Compound & Space group & Method & Remark & Result \\
\hline
hexagonal NbAl & P-6m2, no. 187 & PET-OMAD-S (machine-learned potential) & - & Hill shear modulus 45.77 GPa; Hill-averaged Young's modulus 123.8 GPa; C11 182.1 GPa; C12 151.1 GPa; C13 77.21 GPa; C33 285.9 GPa \\
rhombohedral Ca2AuO2Br & R-3m, no. 166 & DFT-PBEsol & - & Hill shear modulus 22.65 GPa; Hill-averaged Young's modulus 60.63 GPa; C11 99.02 GPa; C12 51.04 GPa; C13 37.64 GPa \\
rhombohedral CsSbTe2 & R3m, no. 160 & PET-MAD-S 1.6 (machine-learned potential) & - & Hill shear modulus 12.37 GPa; Hill-averaged Young's modulus 31.75 GPa; C11 35.77 GPa; C12 15.96 GPa; C13 17.69 GPa; C33 48.13 GPa \\
trigonal NbW2AlN4 & P3m1, no. 156 & PET-OMat-S (machine-learned potential) & doubtful: the cell is unstable against strain in DFT & Hill shear modulus 34.38 GPa; Hill-averaged Young's modulus 98.37 GPa; C11 285.2 GPa; C12 187.4 GPa; C13 185.2 GPa; C33 512.4 GPa \\
tetragonal WGeSi & I4mm, no. 107 & PET-OMAD-S (machine-learned potential) & - & Hill shear modulus 153.0 GPa; Hill-averaged Young's modulus 365.6 GPa; C11 363.6 GPa; C12 118.8 GPa; C13 96.57 GPa; C33 451.6 GPa \\
monoclinic Zn2CoNi & C2/m, no. 12 & SevenNet-l3i5 (machine-learned potential) & - & Hill shear modulus 44.50 GPa; Hill-averaged Young's modulus 119.5 GPa; Poisson's ratio (Voigt–Reuss–Hill average) 0.342; isotropic aggregate VP 4.694 km/s; polycrystalline shear wave velocity 2.299 km/s; elastic Debye temperature θD 333.5 K \\
trigonal K2NaRhH6 & P-3m1, no. 164 & MACE-MPA-0 (machine-learned potential) & - & Hill shear modulus 7.55 GPa; Hill-averaged Young's modulus 19.14 GPa; C11 29.79 GPa; C12 8.88 GPa; C13 1.16 GPa; C33 41.57 GPa \\
orthorhombic Ti3InN & Pmmm, no. 47 & PET-OMAD-S (machine-learned potential) & - & Hill shear modulus 62.45 GPa; Hill-averaged Young's modulus 160.4 GPa; Poisson's ratio (Voigt–Reuss–Hill average) 0.284; isotropic aggregate VP 5.793 km/s; polycrystalline shear wave velocity 3.182 km/s; elastic Debye temperature θD 431.4 K \\
monoclinic Cu3AlGa2O6 & C2/m, no. 12 & MACE-MPA-0 (machine-learned potential) & - & Hill shear modulus 59.76 GPa; Hill-averaged Young's modulus 157.2 GPa; Poisson's ratio (Voigt–Reuss–Hill average) 0.316; isotropic aggregate VP 6.259 km/s; polycrystalline shear wave velocity 3.249 km/s; elastic Debye temperature θD 485.7 K \\
tetragonal TiIr2In & I4/mmm, no. 139 & PET-OMAD-S (machine-learned potential) & - & Hill shear modulus 92.66 GPa; Hill-averaged Young's modulus 243.8 GPa; C11 302.5 GPa; C12 164.0 GPa; C13 186.2 GPa; C33 303.7 GPa \\
BaCoCuP2 & I-4m2 & SevenNet-l3i5 (machine-learned potential) & - & Hill shear modulus 37.18 GPa; Hill-averaged Young's modulus 96.96 GPa; C11 157.2 GPa; C12 45.38 GPa; C13 64.38 GPa; C33 94.17 GPa \\
SnSi11 & P-4m2 & GFN1-xTB (tight binding) & - & Hill shear modulus 41.15 GPa; Hill-averaged Young's modulus 105.7 GPa; C11 143.9 GPa; C12 38.04 GPa; C13 61.73 GPa \\
orthorhombic Cd2InPN4 & Pmn21, no. 31 & PET-OMat-S (machine-learned potential) & - & Hill shear modulus 58.19 GPa; Hill-averaged Young's modulus 152.0 GPa; ω_max(Γ) of the simulation cell 861.8 cm^-1; Poisson's ratio (Voigt–Reuss–Hill average) 0.306; isotropic aggregate VP 5.712 km/s; polycrystalline shear wave velocity 3.017 km/s \\
monoclinic Li2Sc2Se3Te & C2, no. 5 & DFT-PBEsol & - & Hill shear modulus 6.93 GPa; Hill-averaged Young's modulus 19.32 GPa; Poisson's ratio (Voigt–Reuss–Hill average) 0.393; isotropic aggregate VP 3.323 km/s; polycrystalline shear wave velocity 1.397 km/s \\
monoclinic CaFeS2O8 & C2/m, no. 12 & B3LYP & - & Hill shear modulus 32.32 GPa; Hill-averaged Young's modulus 81.23 GPa; max. atomic spin moment ms 3.568 μB; Poisson's ratio (Voigt–Reuss–Hill average) 0.257; isotropic aggregate VP 5.720 km/s; polycrystalline shear wave velocity 3.273 km/s \\
orthorhombic InAl2Ga2As5 & Imm2, no. 44 & PET-MAD-S 1.6 (machine-learned potential) & - & Hill shear modulus 36.81 GPa; Hill-averaged Young's modulus 92.65 GPa; ω_max(Γ) of the simulation cell 354.2 cm^-1; Poisson's ratio (Voigt–Reuss–Hill average) 0.259; Vickers hardness HV from an empirical formula 5.558 GPa; isotropic aggregate VP 4.879 km/s \\
monoclinic MgNb2O2F8 & C2/m, no. 12 & SevenNet-l3i5+D3(BJ) (machine-learned potential) & - & Hill shear modulus 10.73 GPa; Hill-averaged Young's modulus 27.76 GPa; ω_max(Γ) of the simulation cell 1053 cm^-1; Poisson's ratio (Voigt–Reuss–Hill average) 0.294 \\
HfWGaC & P-3m1 & PET-OMAD-S (machine-learned potential) & - & Hill shear modulus 101.8 GPa; Hill-averaged Young's modulus 254.1 GPa; C11 292.4 GPa; C12 100.6 GPa; C13 116.9 GPa; C33 259.4 GPa \\
tetragonal HfPt2 & I4/mmm, no. 139 & PET-MAD-S 1.6 (machine-learned potential) & - & Hill shear modulus 50.42 GPa; Hill-averaged Young's modulus 137.6 GPa; Poisson's ratio (Voigt–Reuss–Hill average) 0.364 \\
trigonal Mg3Zn3S5Se & P3m1, no. 156 & PET-OMAD-S (machine-learned potential) & - & Hill shear modulus 21.85 GPa; Hill-averaged Young's modulus 58.69 GPa; C11 95.02 GPa; C12 50.04 GPa; C13 40.75 GPa; C33 107.3 GPa \\
tetragonal CaZn2GaSi & I-4m2, no. 119 & SevenNet-0 (machine-learned potential) & - & Hill shear modulus 10.51 GPa; Hill-averaged Young's modulus 29.83 GPa; C11 70.92 GPa; C12 51.85 GPa; C13 57.93 GPa; C33 83.95 GPa \\
monoclinic Y2AlInO6 & P21/c, no. 14 & MACE-MPA-0+D3(BJ) (machine-learned potential) & - & Hill shear modulus 84.99 GPa; Hill-averaged Young's modulus 220.4 GPa; Poisson's ratio (Voigt–Reuss–Hill average) 0.296; isotropic aggregate VP 7.052 km/s; polycrystalline shear wave velocity 3.793 km/s; elastic Debye temperature θD 555.7 K \\
tetragonal Zr8Pt2AgAu & I4/mmm, no. 139 & PET-OMat-S (machine-learned potential) & - & Hill shear modulus 44.33 GPa; Hill-averaged Young's modulus 118.1 GPa; ω_max(Γ) of the simulation cell 213.0 cm^-1; mixing energy relative to Zr4PtAg and Zr4PtAu in the P4/mmm structure -0.953 meV per atom; Poisson's ratio (Voigt–Reuss–Hill average) 0.332; isotropic aggregate VP 4.315 km/s \\
orthorhombic CsRbAu2O4 & Amm2, no. 38 & DFT-PBEsol & - & Hill shear modulus 11.56 GPa; Hill-averaged Young's modulus 30.71 GPa; ω_max(Γ) of the simulation cell 599.1 cm^-1; mixing energy relative to RbAuO2 and CsAuO2 in the Cmcm structure 4.992 meV per atom; Poisson's ratio (Voigt–Reuss–Hill average) 0.328; isotropic aggregate VP 2.723 km/s \\
monoclinic MgCd2HgS2Se2 & Pm, no. 6 & PET-OMAD-S (machine-learned potential) & - & Hill shear modulus 14.67 GPa; Hill-averaged Young's modulus 40.32 GPa; ω_max(Γ) of the simulation cell 335.1 cm^-1; mixing energy relative to Cd3HgS2Se2 and Mg3HgS2Se2 in the Pmm2 structure 0.493 meV per atom; Poisson's ratio (Voigt–Reuss–Hill average) 0.374; isotropic aggregate VP 3.686 km/s \\
cubic ScPtAs & F-43m, no. 216 & DFT (LDA) & - & Hill shear modulus 50.87 GPa; Hill-averaged Young's modulus 136.0 GPa; C11 186.3 GPa; C12 115.3 GPa; C44 64.77 GPa; Poisson's ratio (Voigt–Reuss–Hill average) 0.337 \\
orthorhombic SrCaPb2O6 & Pmc21, no. 26 & SevenNet-0 (machine-learned potential) & - & Hill shear modulus 43.80 GPa; Hill-averaged Young's modulus 114.9 GPa; Poisson's ratio (Voigt–Reuss–Hill average) 0.312; isotropic aggregate VP 4.731 km/s; polycrystalline shear wave velocity 2.475 km/s; elastic Debye temperature θD 335.6 K \\
orthorhombic SrSn4Se5 & Immm, no. 71 & PET-OMAD-S (machine-learned potential) & - & Hill shear modulus 22.15 GPa; Hill-averaged Young's modulus 57.26 GPa; Poisson's ratio (Voigt–Reuss–Hill average) 0.293; isotropic aggregate VP 3.595 km/s; polycrystalline shear wave velocity 1.946 km/s; elastic Debye temperature θD 215.0 K \\
Ag2CuPS4 & I-4 & PET-OMAD-S (machine-learned potential) & - & Hill shear modulus 18.71 GPa; Hill-averaged Young's modulus 51.72 GPa; C11 95.12 GPa; C12 69.22 GPa; C13 63.23 GPa; C33 80.99 GPa \\
rhombohedral Hg3Zn2S5 & R3m, no. 160 & DFT-PBEsol & - & Hill shear modulus 20.26 GPa; Hill-averaged Young's modulus 55.05 GPa; C11 91.40 GPa; C12 46.65 GPa; C13 48.66 GPa; C33 119.3 GPa \\
Zr2N2O & I4/mmm & SevenNet-l3i5 (machine-learned potential) & - & Hill shear modulus 31.88 GPa; Hill-averaged Young's modulus 88.98 GPa; C11 162.6 GPa; C12 121.5 GPa; C13 124.1 GPa; C33 236.2 GPa \\
trigonal Sc3GeS2 & P-3m1, no. 164 & PET-OMAD-S (machine-learned potential) & - & Hill shear modulus 50.99 GPa; Hill-averaged Young's modulus 129.7 GPa; C11 151.5 GPa; C12 52.77 GPa; C13 73.00 GPa; C33 153.6 GPa \\